Computed values

rhombohedral ZrNbC$_2$ (R3m); DFT-HSE06; lowest optical phonon at the zone centre (negative if imaginary): 153.8 cm⁻¹
SrLuSb (I4/mmm); PBEsol+SOC; density of states within about 0.2 eV of the Fermi level: 1.084 states/eV per atom